Task: estimate the DFT (r2SCAN) result for CuGeLa3S7 [P6_3].
Answer: formation energy -1.80 eV/atom

Task: estimate the DFT (r2SCAN) result for BaBr2·2H2O [I4mm].
Answer: volume 17.7 Å³/atom

Task: estimate the DFT (r2SCAN) result for K2O4SiZn [I-4].
Answer: formation energy -2.34 eV/atom

Q: What does DFT (PBE) give for the (001) surface of Lu3Zr [I4/mmm]?
A: The surface energy is 1.13 J/m2.

Q: What does r2SCAN+rVV10 give for ThGeSi [I-4m2] (no spin)?
A: The density is 8.59 g/cm³, the cohesive energy is 5.69 eV/atom and the states at Fermi level is 0.693 per eV per atom.

Q: What does DFT (PBE) give for the (110) surface of B2 ScIr [Pm-3m]?
A: The work function is 4.13 eV.

Q: What does DFT (PBE) give for inverse perovskite InNSc3?
A: The net magnetic moment is 0.00 μB/atom.

Q: What does DFT (PBEsol) give for solute Pb in host Cu (T = 300 °C, −0.5 GPa applied) (remark: positive pressure is hydrostatic tension)?
A: The solute's relaxation volume is 13.5 Å³ and the attempt frequency is 2.24 THz.